Simulation summary

| compound | symmetry | method | E<sub>form</sub> [eV/atom] |
|---|---|---|---|
| CaVC | P1 | DFT-r2SCAN | -0.33 |